ordered K0.5Na0.5Li3PbO4 [P1] | r²SCAN | average Na nearest-neighbor distance 2.454 Å